Calculations on C4H4O2 in P2_1, monoclinic ((001) plane strained biaxially by +3%) with rVV10 yield an energy relative to the unstrained cell of 0.753 meV/atom and a mean in-plane stress, positive in tension of 0.409 GPa.